Computed values

Compound, Space group, System, Functional, Remark, Result
gaseous GaI2, -, name: gallium diiodide, CCSD(T)//ωB97X-D3(BJ), not checked against measurements, first vertical ionization energy 8.10 eV; adiabatic IE 7.33 eV; adiabatic EA 3.19 eV
OH-terminated amorphous TiO2 (4.1 OH nm⁻²), -, "reaction O-H* + HfCl4 → O-HfCl3* + HCl at a full inhibitor layer of butylphosphonic acid (bound by BuPO3H2 + OH* → PC4H10O3* + H2O; 3.4 per nm²), less one molecule per cell,, supercell area of 1.46 nm²", rev-vdW-DF2//r²SCAN+rVV10, not checked against measurements; one patch of a glass that a learned potential made; the reference layer relaxed to a lower form, overall energy change of reaction from isolated reactants to isolated products 1.20 eV
otherwise hydrogen-terminated Si(110) surface, -, "reaction Si2H5* + H* → SiH2* + SiH4(g) (elimination from an adsorbed fragment; the group's SiH3 leaves with the other site's H, and its Si atom bonds to that site) at two bonded surface atoms (Ge-Si2H5 and Ge-H), simulation cell of area 1.25 nm²", HSE06-D3(BJ)//r²SCAN+rVV10 with a ωB97M-V cluster correction, not checked against measurements; a lower path may exist, activation energy E_a 2.68 eV; transition-state energy relative to the adsorbed products 1.23 eV
calcium fluoride, Fm-3m, "cubic fluorite phase, [100] tensile loading, zero lateral and shear stresses", r2SCAN, -, lateral strain ε_lat normal to the plane containing the load axis and [010] at 1% longitudinal tensile strain -0.2 %; lateral strain ε_lat normal to the plane containing the load axis and [010] at 2.5% longitudinal tensile strain -0.5 %; lateral strain ε_lat normal to the plane containing the load axis and [010] at 5% longitudinal tensile strain -1.0 %; lateral strain ε_lat normal to the plane containing the load axis and [010] at 7.5% longitudinal tensile strain -1.4 %; lateral strain ε_lat normal to the plane containing the load axis and [010] at 10% longitudinal tensile strain -1.8 %
dimerized Si(100)-(2×1) with one terminal Si-H bond per dimer atom, -, "etch step (*Si)2(*SiH)CF + HF(g) → (*Si)(*SiH)CHF + *SiF (HF breaking the C-Si back bond; C in place of the reacting Si atom), in-plane cell area of 1.18 nm²", transition-state theory on rev-vdW-DF2//r²SCAN+rVV10, r2SCAN+rVV10 missed its lab check on barriers, log₁₀ of the barrier-crossing rate (s⁻¹ per free site) from the gas phase at 25 °C and 1 Torr -17.5; log₁₀ of the barrier-crossing rate (s⁻¹ per free site) from the gas phase at 250 °C and 1 Torr -8.7; log₁₀ of the barrier-crossing rate (s⁻¹ per free site) from the gas phase at 600 °C and 1 Torr -3.9; log10(k/s⁻¹) for barrier crossing from the adsorbed state at 25 °C -13.4; log10(k/s⁻¹) for barrier crossing from the adsorbed state at 250 °C -2.3; log10(k/s⁻¹) for barrier crossing from the adsorbed state at 600 °C 3.6
the gas-phase dissociative ionization e⁻ + SnMe(OMe) → SnMe⁺ + OCH3 + 2 e⁻, -, -, B2GP-PLYP-D3(BJ)//ωB97X-D3(BJ), not checked against measurements, thermodynamic threshold energy at 0 K 10.14 eV
"H loss from cyclo[C(CHCH)CCHCHCH]* to the surface, giving cyclo[C(CHC)CCHCHCH]* + H*, on Rh(211)", -, -, harmonic transition-state theory on r²SCAN+rVV10//rev-vdW-DF2, the same calculation in rev-vdW-DF2 missed its lab check on barriers; the slab's lower magnetic state isn't used, "log10 k_fwd (s⁻¹) at 200 °C 7.9; log10 k_fwd (s⁻¹) at 300 °C 8.8; log10 k_fwd (s⁻¹) at 400 °C 9.5; log10 k_b (s⁻¹ per site, unit coverages) at 300 °C 6.4"
glassy In2O3, -, "O atom (bonded to 4 In; 3.71 Å from the defect) at interstitial H (charge -1; as a hydroxyl; nearest metals In at 2.6 Å, In at 2.7 Å, In at 3.0 Å, In at 3.2 Å and In at 3.2 Å)", r2SCAN, "such values missed their lab check; a learned potential made the glass; it may ionize in a larger cell; metals trap two of the electrons, and in HSE06 such forms are almost never as stable as charge +1; includes a lasting rearrangement of the glass", ¹⁷O quadrupole coupling constant (C_Q) 3.60 MHz; electric-field-gradient (EFG) asymmetry η 0.19
gas-phase reaction TaCl4(hfac) → TaCl4 + hfac, -, hfac: hexafluoroacetylacetonato, ωB97M-V//PBE0-D3(BJ), not checked against measurements, bond-breaking enthalpy at 298 K 389.5 kJ/mol; ΔG_r at 298 K and 1 bar 321 kJ/mol; ΔG_r at 500 K and 1 bar 274 kJ/mol; ΔG_r at 700 K and 1 bar 227 kJ/mol
clean Ir(111), -, "C atom (bonded to 2 H and 2 C; one of 2 alike) of intact adsorbed Ru(EtCp)2, θ = 0.98 nm⁻²", r²SCAN ΔSCF on r²SCAN+rVV10 geometries, "its lab check passed, but had no case like this; partly dissociated, with a bond stretched by over 18%; at best metastable, as a reacted form is lower; the hole is probably overscreened in this small cell; a charge-transfer final state, so the main line may lie higher", "C 1s binding energy (referenced to the Fermi level, calibrated to one measured line) 285.73 eV"
OH-terminated amorphous SiO2 (4.1 OH nm⁻²), -, "reaction O-[C4H12NSi]* + MoCp2H2 → O-MoH(C5H5)2* + [C4H12NSi]H (MoCp2H2 = bis(cyclopentadienyl)dihydridomolybdenum) at a full inhibitor layer of bis(dimethylamino)dimethylsilane (bound by SiMe2(NMe2)2 + H* → SiC4H12N* + C2H7N; 2.1 per nm²), 1.45 nm² supercell, gas pressure 10 Pa", transition-state theory on optB88-vdW//r²SCAN+rVV10, "not checked against measurements; from a constrained structure, not a true saddle; one patch of a glass that a learned potential made; the slab has a lower form; with estimated vibrations", log10[k(250 °C)/s⁻¹] for the adsorbed precursor state reacting -24.4
clean Cu(111), -, "reaction C5H7O2* + H2O → Hacac + OH* at a full inhibitor layer of acetylacetone (enol) (bound by Hacac → C5H7O2* + ½ H2; 2.7 per nm²), 1.48 nm² supercell, gas pressure 10 Pa", transition-state theory on rev-vdW-DF2//r²SCAN+rVV10, "r2SCAN+rVV10 missed its lab check on layers' densities and losses; an upper limit; from a constrained structure, not a true saddle; with estimated vibrations", log10 γ (γ = reaction probability per collision) at 250 °C -2.8
gaseous ZnPh2, -, name: diphenylzinc, ωB97X-D3(BJ), -, zero point energy (ZPE) 4.961 eV
Pd_Mo defect in a free-standing 2H-MoS2 monolayer, -, -, r²SCAN+rVV10 + spin-orbit coupling, its spin or shape changed in this method; such values missed their lab check, (1+/0) thermodynamic transition level above the valence band edge 0.28 eV; donor ionization energy (1+/0) 1.45 eV; position of the +1/0 defect transition level relative to E_vac -5.85 eV; acceptor ionization energy (0/1-) 1.31 eV; (0/1-) thermodynamic transition level below the conduction band edge 0.42 eV; position of the 0/-1 defect transition level relative to E_vac -4.81 eV
a-InGaZnO4 cooled at a rate of 3 × 10¹² K/s, -, "In atom (bonded to 5 O; to 4 O without the defect; 2.39 Å from the defect) at interstitial H (charge -1; as a hydroxyl; nearest metals Ga at 2.4 Å, In at 2.4 Å, Zn at 2.4 Å, In at 2.7 Å and Ga at 3.4 Å)", HSE06 on r²SCAN geometries, "such values missed their lab check, which had only other elements; a learned potential made the glass; metals trap two of the electrons, and in HSE06 such forms are almost never as stable as charge +1; includes a lasting rearrangement of the glass", ¹¹⁵In C_Q -168 MHz
distorted form of the adsorbate-free c-TaN(100) surface, -, "surface Ta atom (bonded to 5 N, and to N of the adsorbate; 0.4 Å below the adsorbate-free surface's top heavy atom; one of 2 alike) beside intact adsorbed HfCp(NMe2)3, θ = 0.65 nm⁻²", PBEsol ΔSCF on r²SCAN+rVV10 geometries, "its lab check passed, but had no case like this; the thin slab distorts; the surface is metastable, as it has a lower form; the slab is probably too thin, so it may be 0.4 eV off; a bond of the surface opens", XPS chemical shift of Ta 4f7/2 from the substrate component -0.24 eV
gas-phase dissociative ionization e⁻ + AlH2(NHtBu) → AlH(NHtBu)⁺ + H + 2 e⁻, -, -, r²SCAN-D4//ωB97X-D3(BJ), not checked against measurements, thermodynamic threshold energy at 0 K 9.73 eV
clean NiAl(110), -, "surface Ni atom (bonded to H, 6 Al and 4 Ni; 0.2 Å below the adsorbate-free surface's top heavy atom) beside reacted B2H6 (split into B2H5 (on Al and Ni) and H (on Ni)), θ = 1.08 nm⁻²", r²SCAN on r²SCAN+rVV10 geometries, other products may be lower, Bader atomic charge q(Ni) in the electronic ground state -1.44 e; atoms-in-molecules (AIM) charge on Ni with the core vacancy present and its charge counted -0.68 e
CH3C(CH)N adsorbed on Si-terminated Mo3Si(110), -, -, rev-vdW-DF2, this method missed its lab check, "formation energy taking CH4(g), NH3(g) and H2(g) as reference states 2.29 eV"
alpha-alumina, -, "V_{Al}–Ge_{Al} complex, in the energetically most favorable arrangement on its migration route", r2SCAN, a rival form or path lies close; not checked against measurements, "relaxation volume at charge -2, Fermi level at the top of the valence band 5.8 Å³; trace of the relaxation volume tensor for q = -2, E_F at the CBM -10.1 Å³"
amorphous Si3N4 with 4.3 NH2 and 4.3 NH per nm², -, "C atom (in C5HF6O2, which has no bond to the surface; bonded to H and 2 C) of reacted hexafluoroacetylacetone (enol) (split into C5HF6O2 (with no bond to the surface) and H (on N)), coverage 0.86 per nm²", PBEsol ΔSCF on r²SCAN+rVV10 geometries, "its lab check passed, but had no case like this; one small patch, and a learned potential made the glass; the surface is metastable, as it has a lower form; other products may be lower", binding energy E_b of the carbon 1s level with respect to the vacuum level of the surface without adsorbates (calibrated to one measured line) 288.47 eV
clean Ru(0001), -, "dicarbonyl(cyclopentadienyl)(ethyl)ruthenium adsorbed on a full inhibitor layer of butanethiol (bound by BuSH → C4H9S* + ½ H2; 5.7 per nm²), less one molecule per cell,, 1.57 nm² supercell, gas pressure 10 Pa", transition-state theory on optB88-vdW//r²SCAN+rVV10, not checked against measurements; with estimated vibrations, "lg θ_eq for molecular adsorption at 250 °C, with no reactions considered -7.1"
silicon–thallium neutral-atom pair in isolation, -, "most stable electronic state found, E = 0 for the dissociated atoms", scalar-relativistic MP2, "not checked against measurements; lacks spin-orbit coupling, which matters here", interatomic potential energy U(r) at r = 1.6 Å 9.803 eV; interatomic potential energy U(r) at r = 1.8 Å 3.346 eV; interatomic potential energy U(r) at r = 2 Å 0.364 eV; interatomic potential energy U(r) at r = 2.2 Å -1.263 eV; interatomic potential energy U(r) at r = 2.4 Å -1.954 eV
OH-terminated amorphous HfO2 (6.7 OH nm⁻²), -, "inhibitor layer of butyltrihydroxysilane (bound by Si(nBu)(OH)3 + OH* → SiC4H11O3* + H2O), supercell area of 1.19 nm²", r²SCAN+rVV10, this method missed its lab check on layers' densities and losses; one patch of a glass that a learned potential made; sensitive to the site; some protons have moved, "ΔE per molecule added, θ = 0 → 0.8 nm⁻² -1.54 eV; ΔE per molecule added, θ = 0.8 → 1.7 nm⁻² -1.25 eV; ΔE per molecule added, θ = 1.7 → 2.5 nm⁻² -0.99 eV; ΔE per molecule added, θ = 2.5 → 3.3 nm⁻² -1.01 eV; ΔE per molecule added, θ = 3.3 → 4.2 nm⁻² -0.50 eV; ΔE per molecule added, θ = 4.2 → 5 nm⁻² -0.05 eV"
SiHOCH(CH3)2* dissociation to CH3CH(CH3)O* and SiH* on the silicon-terminated (021) surface of C49-phase TiSi2 (a < c < b setting), -, -, harmonic transition-state theory on rev-vdW-DF2, this method missed its lab check on barriers; the surface itself rearranges, log10 k_fwd (s⁻¹) at 200 °C 11.8; log10 k_fwd (s⁻¹) at 300 °C 12.1; log10 k_fwd (s⁻¹) at 400 °C 12.3
reaction RhCp(CO)2* → Rh(cyclo[CCHCHCHCH])(CO)2* + H* on Al/Rh-terminated RhAl(110), -, -, RPBE//rev-vdW-DF2, -, barrier height from the adsorbed reactant to the transition state 1.03 eV; E_TS − E(gas-phase reactant) -0.02 eV
HfZrO4, P21, "interstitial Na, an ordered alloy, with the pure elements as reservoirs", rev-vdW-DF2 with HSE06 band edges, a lower state may be missing; not checked against measurements, defect formation energy at mid-gap 2.31 eV; defect charge state q (E_F at midgap) 1 e
H at an interstitial site in amorphous In-Ga oxide (In:Ga = 1:2 at. ratio), -, 180-atom model no. 4, r2SCAN, "a learned potential made the glass; the activation energy is too high, to judge by measurements", "minimax barrier for long-range diffusion starting at the lowest-energy site, charge state +1 1.54 eV"
Al substituting for Hf at the 180° domain wall on (110) in ferroelectric orthorhombic (Pca2_1) Hf0.5Zr0.5O2, -, "with the tetragonal pattern reversed and the polar layers in register, cations ordered in planes that alternate along c, charge -1, defect at (0, 0, 0) of the non-polar parent's cell, one defect per 74 Å² of wall, wall moving with oxygen crossing the cation plane", r²SCAN+rVV10, "not checked against measurements; depends on the cell's width; uncorrected for its images' field, which can attract the wall", "energy barrier for the DW to step through the point defect, easy direction of motion 0.237 eV; activation energy for the domain wall to step through the defect (harder direction) 0.405 eV; maximum cumulative energy rise as the domain wall passes the defect, easier direction 0.403 eV; ΔE_barrier for the DW to pass the defect, overall, harder direction 0.405 eV"
InP, F-43m, "in biaxial tension in (111), equal strains in the plane, free along its normal", r2SCAN, -, mean in-plane true stress σ_∥ (biaxial ε = 12%) 10.7 GPa; mean in-plane true stress σ_∥ (biaxial ε = 14%) 11.4 GPa; mean in-plane true stress σ_∥ (biaxial ε = 16%) 11.8 GPa; mean in-plane true stress σ_∥ (biaxial ε = 18%) 12.0 GPa; mean in-plane true stress σ_∥ (biaxial ε = 20%) 12.1 GPa; mean in-plane true stress σ_∥ (biaxial ε = 22%) 12.0 GPa
"In-Ga-Zn oxide (amorphous, 4:2:3 metal atomic ratio)", -, "O atom (neighbours In at 2.10 Å (which has 5 O), In at 2.15 Å (5 O), In at 2.21 Å (5 O), In at 2.52 Å (6 O); 2.56 Å from the defect) at an O vacancy (charge 0; the missing O was bonded to 3 In; nearest metals In at 1.5 Å, In at 2.1 Å, In at 2.5 Å, Zn at 2.8 Å and Zn at 3.3 Å)", r²SCAN ΔSCF, not checked against measurements; a learned potential made the glass, O 1s core-level shift (CLS) from the mean O binding energy in the pristine film -0.73 eV
4H-silicon carbide, P6_3mc, "H_{i}–O_{C} complex, 4H polytype, charge 0, spin 1/2, on the quasi-cubic site of C, about C1 symmetry, nucleus: Si with 1 H at 1.74 Å and 3 C at 1.86 to 1.89 Å, with the most spin", PBEsol on HSE06 geometries, this charge is never the stable one; the isotropic part lacks core polarization, Fermi-contact hyperfine coupling a for silicon-29 -318 MHz; ²⁹Si anisotropic hyperfine parameter b (with A∥ = a + 2b) -37.2 MHz